Relaxed structures from a DFT study of interstitial O near the interface of amorphous HfO2 on amorphous In3GaZn2O8

They can include metastable forms and reference structures, such as a clean host or a free molecule. Learned potentials proposed many of the starting structures, and made any amorphous part.

A periodic cell (Ga20Hf80In60O321Zn40), relaxed in HSE06:
521
Lattice="11 11 0 -11 11 0 0 0 26.6804" pbc="T T T"
O -5.773 14.364 0.037
In 1.761 20.214 0.234
O 4.341 5.87 0.33
In 1.702 9.267 0.264
O 4.364 16.745 0.308
O -5.941 10.966 0.489
O 5.042 11.037 0.547
O -7.486 8.26 0.707
O 3.472 8.336 0.723
Ga 0.815 15.065 0.736
Ga 0.835 4.079 0.752
O -0.488 5.403 0.925
O -0.514 16.372 0.907
In -1.355 1.821 0.96
In -1.372 12.827 0.952
O 0.401 7.801 1.116
Zn -5.978 12.776 1.112
Zn 5.083 12.893 1.123
O 0.486 18.72 1.061
O -3.958 5.286 1.426
Zn -4.093 7.362 1.396
O -3.955 16.4 1.436
Zn 6.94 7.502 1.524
O -3.592 9.685 1.464
O 7.451 9.674 1.472
O -2.148 7.36 1.558
O -2.079 18.377 1.573
In -1.404 9.403 1.786
In -1.357 20.405 1.804
O 0.717 21.175 1.837
O 0.607 2.581 1.907
O 0.685 10.232 1.897
In -9.118 11.912 1.913
In 1.89 11.961 1.93
O 0.574 13.591 1.901
O 1.969 16.033 1.931
O 1.935 5.076 1.963
In -6.118 9.491 1.958
In 4.813 9.547 1.985
Zn -5.229 15.093 2.024
In 3.637 6.57 2.103
In 3.688 17.5 2.085
Zn -3.79 11.416 2.33
Zn 7.227 11.395 2.343
In -2.096 5.274 2.36
Ga 0.718 6.467 2.396
O -7.473 13.115 2.438
O 3.557 13.162 2.434
In -2.123 16.286 2.376
Ga 0.781 17.428 2.358
O -1.773 11.415 2.466
O 9.253 11.398 2.505
O -4.578 13.263 2.466
O 6.468 13.282 2.518
Zn 5.966 15.129 2.484
O -5.601 7.6 2.748
O -1.817 3.209 2.769
O 5.355 7.657 2.804
O -1.854 14.228 2.785
O -7.878 10.386 2.895
O 3.08 10.433 2.947
Zn 3.01 3.808 3.25
O 4.607 4.998 3.321
O 2.097 7.381 3.257
Zn 3.019 14.822 3.279
O 2.149 18.327 3.253
O 4.611 16.029 3.451
O -5.251 10.685 3.558
O 5.734 10.739 3.565
O -0.418 16.876 3.629
O -0.523 6.012 3.659
In 1.491 9.267 3.697
In 1.58 20.228 3.69
Zn -6.81 11.825 3.85
O -0.775 9.126 3.883
Zn 4.167 11.871 3.868
Zn -3.325 13.486 3.931
O -0.587 20.082 3.878
In -0.004 3.297 4.01
Zn 7.789 13.447 3.986
In -0.022 14.404 4.008
O -3.122 5.625 4.237
O 0.632 1.242 4.32
O 7.748 8.52 4.297
O 0.62 12.328 4.315
O -3.029 16.746 4.307
In -1.089 11.153 4.512
In 5.613 6.424 4.638
In 9.917 11.054 4.556
O 1.838 3.965 4.747
In -5.247 6.581 4.667
In -1.787 7.407 4.671
In -1.552 18.329 4.673
O 1.847 14.993 4.767
O -3.744 8.1 4.877
O -3.031 11.685 4.916
O 8.006 11.705 4.959
In -4.38 9.941 5.334
O 6.889 7.96 5.375
In 6.542 10.025 5.356
O -7.55 12.29 5.512
O 3.421 12.346 5.525
O -1.212 3.675 5.636
O 3.736 6.859 5.68
O 1.796 9.278 5.741
O -3.927 14.101 5.67
O 7.048 14.107 5.689
O -1.197 14.736 5.665
O 3.821 17.903 5.686
O -9.144 9.282 5.755
Ga -2.922 4.663 5.855
Ga -2.928 15.676 5.86
In 2.539 5.21 6.248
In 2.587 16.261 6.228
O 4.651 9.736 6.337
In -9.491 12.09 6.259
In 1.474 12.164 6.258
O -4.76 16.429 6.347
O -4.695 5.521 6.358
O -6.261 9.699 6.351
Ga 3.301 8.45 6.508
Ga -7.649 8.46 6.539
O -0.389 11.041 6.527
O -1.129 7.916 6.556
O 10.635 10.99 6.55
O -1.087 18.91 6.572
Ga -6.758 11.395 6.926
Ga 4.188 11.425 6.939
In -3.381 12.435 6.926
Zn -5.522 14.568 6.89
Zn 5.489 14.603 6.879
Zn 0.274 9.178 6.974
In 7.6 12.448 6.968
Zn 0.342 20.149 7.005
O -3.562 10.373 7.208
O 7.409 10.384 7.209
O -5.441 12.566 7.395
O 5.531 12.573 7.395
O 3.783 4.21 7.511
O -2.204 5.297 7.458
O 0.973 5.489 7.505
O 3.817 15.264 7.505
O -2.245 16.318 7.48
O 0.998 16.523 7.481
In -0.457 3.944 7.674
In -0.452 14.984 7.681
O 0.829 2.225 7.917
Ga -1.868 7.029 7.944
O -8.281 11.272 7.921
O 2.669 11.305 7.932
O 0.816 13.266 7.934
Ga -1.879 18.047 7.95
O -1.935 2.302 8.083
O -1.948 13.31 8.072
Zn -4.651 6.053 8.177
O 2.786 8.101 8.248
Zn -4.636 17.032 8.154
O 2.807 19.1 8.266
In -0.728 11.575 8.574
In 10.284 11.558 8.576
O -3.478 7.551 8.741
O 7.507 7.553 8.736
O -4.689 15.07 8.821
O 6.319 15.078 8.813
O 0.445 9.759 8.864
O 0.47 20.751 8.887
Zn 1.449 6.714 8.983
Zn 1.458 17.712 8.99
In -3.98 9.662 9.088
In 7.005 9.655 9.083
O -0.611 7.01 9.294
O -0.613 18.012 9.295
Zn -5.583 12.325 9.418
Zn 5.405 12.321 9.416
Zn -8.881 12.922 9.357
Zn 2.107 12.921 9.366
In 4.286 4.458 9.546
In -8.391 9.779 9.54
In 2.582 9.776 9.527
O -5.994 10.391 9.575
O 4.992 10.39 9.571
In 4.292 15.46 9.551
O -1.982 10.037 9.746
O 9.016 10.029 9.73
O -3.721 12.249 9.741
O 7.273 12.255 9.724
In -2.998 3.357 9.762
O -0.986 4.223 9.799
O -5.747 6.413 9.832
O 5.251 6.41 9.818
In -2.998 14.349 9.755
O -0.984 15.23 9.797
O -7.027 13.445 9.892
O 3.967 13.451 9.891
O 2.642 5.649 10.248
Ga -0.52 8.793 10.262
O 2.645 16.643 10.253
Ga -0.513 19.787 10.269
O -0.595 1.184 10.525
O -0.591 12.192 10.524
O 1.303 8.032 10.708
O -8.7 11.441 10.748
O 1.309 19.01 10.725
Ga -1.217 5.894 10.783
O 2.3 11.434 10.75
Ga -1.22 16.896 10.785
In -4.011 7.048 10.986
In 6.983 7.043 10.976
In 3.764 7.172 11.124
O 6.619 9.061 11.149
In 3.757 18.172 11.134
O 1.633 2.956 11.181
O -3.009 5.26 11.169
O -4.37 9.064 11.157
In 8.5 11.572 11.247
O 1.633 13.954 11.191
O -3.01 16.261 11.168
O -1.855 7.652 11.33
In -2.491 11.575 11.261
O -1.859 18.654 11.329
O -7.438 9.14 11.535
O 3.553 9.134 11.537
Ga -5.847 10.124 11.54
Ga 5.141 10.121 11.534
In -0.404 3.016 11.583
In -0.404 14.021 11.586
O -2.501 2.694 11.775
Zn -10.259 11.372 11.849
O -2.497 13.701 11.775
Zn 0.741 11.375 11.851
In -7.451 12.911 11.924
In 3.548 12.911 11.925
O 4.03 4.059 12.108
In 2.018 4.774 12.104
O -0.215 9.679 12.088
O 4.031 15.059 12.113
In 2.019 15.774 12.111
O -0.215 20.675 12.088
O -0.14 5.223 12.169
O -5.588 11.877 12.226
O 5.41 11.874 12.219
O -0.141 16.224 12.171
O -5.609 6.744 12.545
O 5.391 6.741 12.541
In 1.31 8.315 12.782
In 1.305 19.31 12.793
Zn -2.961 4.205 12.909
Zn -2.966 15.207 12.909
O -2.951 10.69 13.032
O 8.044 10.688 13.021
In -1.89 8.788 13.086
In -1.896 19.788 13.085
O -0.177 1.51 13.161
O 2.582 6.586 13.168
O -0.18 12.51 13.162
O 2.589 17.586 13.173
Ga 4.961 5.089 13.271
Ga 4.963 16.091 13.273
O -8.385 12.005 13.567
O 2.615 12.007 13.569
O -5.803 9.853 13.672
O 5.194 9.851 13.669
O -4.62 15.091 13.804
O 6.383 15.094 13.8
O -0.31 7.485 13.86
O -0.318 18.483 13.864
O 1.229 3.928 13.951
Zn -5.136 8.046 13.977
Zn 5.859 8.043 13.976
O 1.225 14.931 13.957
O -3.278 7.738 14.103
O 7.718 7.741 14.106
Hf -4.645 11.414 14.212
Hf 6.356 11.409 14.207
Zn -7.63 10.366 14.332
Zn 3.369 10.366 14.331
O -1.809 4.596 14.419
Hf -0.032 5.576 14.372
O -1.815 15.596 14.421
Hf -0.037 16.575 14.377
O 2.228 8.768 14.647
Hf 1.192 2.031 14.687
Zn -1.212 11.733 14.707
Zn 9.789 11.737 14.704
Hf 1.189 13.029 14.688
O 2.228 19.766 14.652
O 4.312 5.301 15.008
O 4.316 16.302 15.011
O -5.791 12.926 15.102
O 5.215 12.925 15.097
Hf 3.126 6.998 15.341
Hf 3.131 17.997 15.345
O -10.507 10.955 15.395
O 0.494 10.955 15.397
O -2.927 11.458 15.392
O 8.074 11.454 15.386
Zn -2.708 6.719 15.574
Zn -2.716 17.717 15.576
O -0.556 2.444 15.665
O -6.11 7.978 15.672
O 4.888 7.976 15.674
O -0.557 13.445 15.666
O 1.484 5.909 15.818
Hf -5.184 14.9 15.777
Hf 5.825 14.899 15.773
O 1.48 16.919 15.821
O -5.136 10.767 16.186
O 5.864 10.763 16.182
O -8.536 13.375 16.234
O 2.465 13.379 16.232
O -0.99 5.953 16.253
O -7.879 10.719 16.289
O 3.123 10.718 16.29
O -0.996 16.951 16.257
Hf -1.741 3.869 16.439
O -4.042 5.449 16.388
O -3.52 13.813 16.392
O 7.488 13.811 16.39
Hf -1.747 14.865 16.44
O -4.053 16.452 16.391
Hf -9.628 9.744 16.678
Hf 1.376 9.739 16.678
Hf 4.345 12.214 16.844
Hf -6.657 12.212 16.851
O -3.355 7.94 17.067
O 7.641 7.941 17.068
Hf -5.184 8.936 17.198
Hf 5.811 8.935 17.199
O 2.477 7.828 17.254
Hf -3.214 11.925 17.319
Hf 7.79 11.924 17.315
O -6.342 14.396 17.348
O 4.667 14.396 17.341
O 2.491 18.834 17.267
O -0.202 8.295 17.384
O -0.201 19.297 17.382
O 0.147 4.12 17.598
Hf 0.654 6.423 17.642
O 0.143 15.12 17.599
Hf 0.646 17.422 17.645
O -1.529 10.694 17.671
O 9.475 10.695 17.67
Hf 2.027 3.323 17.911
Hf 2.023 14.322 17.91
O -1.748 2.088 18.246
O -2.356 4.664 18.22
O -1.749 13.09 18.239
O -2.363 15.664 18.221
Hf -1.954 8.816 18.345
O -5.053 12.278 18.329
O 5.949 12.274 18.321
Hf -1.957 19.819 18.343
Hf -3.912 6.027 18.351
O -5.687 7.395 18.428
O 5.313 7.396 18.437
Hf -3.918 17.027 18.353
O -6.5 9.901 18.523
O 4.5 9.899 18.53
O -3.777 10.029 18.52
O 7.225 10.031 18.52
O -9.707 10.684 18.476
O 1.294 10.678 18.475
O 2.193 5.19 18.714
O -7.633 12.893 18.686
O 3.37 12.894 18.678
O 2.187 16.192 18.708
O 0.904 2.147 19.129
O 0.905 13.142 19.123
Hf -0.507 0.577 19.23
Hf -0.508 11.575 19.226
O -5.021 15.813 19.33
O 5.986 15.814 19.329
Hf -0.936 3.687 19.433
Hf -7.379 8.153 19.38
Hf 3.639 8.155 19.413
Hf 5.249 14 19.441
Hf -0.942 14.688 19.432
O -0.297 5.889 19.508
O -2.64 7.194 19.498
Hf -5.758 14.001 19.454
O -0.307 16.889 19.506
O -2.647 18.199 19.498
O 1.511 18.732 19.749
O 1.527 7.734 19.759
O -0.974 9.496 20
Hf -5.101 10.7 20.028
Hf 5.904 10.706 20.029
O -0.977 20.501 19.999
Hf -8.494 11.688 20.098
Hf 2.503 11.686 20.087
O 6.831 13.443 20.511
O -4.167 13.458 20.515
Hf 1.546 5.791 20.639
Hf 1.539 16.793 20.633
O -1.159 1.954 20.707
O -2.271 4.506 20.732
O 3.64 6.567 20.676
O -8.274 9.723 20.736
O -6.474 12.047 20.731
O 4.521 12.04 20.724
O -1.16 12.952 20.695
O -2.274 15.513 20.734
O 3.634 17.574 20.654
O 2.727 9.73 20.754
O -5.92 9.031 20.899
O 5.076 9.037 20.909
O 0.499 4.004 21.035
O -10.352 11.2 21.004
O 0.643 11.197 20.999
O 0.495 15.003 21.028
Hf -1.681 6.346 21.137
O 4.303 14.691 21.141
Hf -1.687 17.356 21.134
Hf 0.719 9.085 21.194
O -6.686 14.699 21.176
Hf 0.716 20.087 21.189
O -3.673 10.643 21.378
O 7.327 10.646 21.385
O -8.685 12.937 21.727
O 2.309 12.931 21.716
O 0.126 6.986 21.884
O 0.116 17.99 21.881
Hf -3.511 14.509 21.995
Hf 7.5 14.488 21.995
Hf 0.331 2.161 22.079
O -2.944 7.607 22.092
Hf 0.325 13.156 22.07
O -2.941 18.629 22.095
Hf 4.407 16.492 22.215
Hf 4.395 5.499 22.258
O -4.575 5.208 22.381
O -4.585 16.231 22.386
O 2.266 5.628 22.546
O 2.27 16.64 22.529
Hf -7.086 9.129 22.584
Hf 3.913 9.16 22.604
Hf -2.777 9.521 22.648
Hf 4.164 13.153 22.647
Hf 8.231 9.543 22.665
Hf -6.832 13.158 22.666
O 1.979 8.566 22.827
O -0.76 9.397 22.791
O 1.977 19.558 22.809
O -0.755 20.421 22.797
O -2.125 5.366 23.075
O -6.797 11.028 23.11
O 4.225 11.053 23.128
O -2.141 16.378 23.075
O -2.096 2.624 23.284
O -6.187 7.364 23.263
O 4.821 7.399 23.277
O -4.792 13.368 23.26
O 6.206 13.362 23.259
O -2.085 13.627 23.256
O 4.048 15.053 23.623
O 0.628 0.692 23.723
O 0.601 11.682 23.712
O -6.927 15.055 23.681
O 0.434 3.259 23.818
Hf -3.719 6.586 23.794
Hf 1.365 6.87 23.826
O 0.435 14.257 23.808
Hf -3.732 17.611 23.778
Hf 1.363 17.868 23.818
O -3.711 8.654 24.249
O -2.368 10.911 24.222
O 7.303 8.66 24.264
O 8.637 10.925 24.25
Hf -1.271 15.216 24.533
Hf -1.275 4.225 24.556
Hf -3.428 12.694 24.647
O -7.75 12.831 24.579
O 3.217 12.843 24.56
Hf -0.481 10.249 24.68
Hf 7.548 12.711 24.678
Hf -0.463 21.266 24.691
O -7.245 9.179 24.834
O -0.046 5.917 24.917
O 3.754 9.235 24.851
O -4.856 11.217 24.926
O -0.062 16.917 24.898
O -5.219 5.794 24.989
O 5.763 5.83 25.002
O 2.84 6.324 25.042
O 6.154 11.2 24.956
O 2.821 17.299 25.041
O 0.595 8.514 25.24
Hf -6.868 11.095 25.239
O 0.609 19.518 25.22
Hf 1.19 1.924 25.257
Hf 4.145 11.146 25.278
Hf 1.17 12.899 25.252
O -2.982 14.52 25.448
O -2.951 3.513 25.489
O -2.565 6.251 25.472
O -2.582 17.253 25.48
Hf 3.872 4.406 25.645
Hf -6.487 7.373 25.576
Hf 4.518 7.446 25.6
Hf 3.845 15.314 25.589
Hf -3.707 9.903 26.069
Hf 7.326 9.904 26.081
O -0.134 0.601 26.187
O -0.393 3.138 26.212
O -1.703 9.16 26.21
O -0.142 11.566 26.185
O -0.422 14.112 26.187
O -1.671 20.159 26.217
O 2.176 3.549 26.266
Zn -4.255 4.666 26.308
O 2.148 14.512 26.264
Zn -4.077 15.867 26.274
Hf -0.967 7.12 26.36
O 5.268 14.159 26.377
Hf -0.951 18.119 26.364
O -4.928 8.284 26.536
O -8.602 11.286 26.487
O 2.383 11.318 26.507
O 6.072 8.323 26.568
O -3.028 11.97 26.592
O 7.976 11.967 26.631
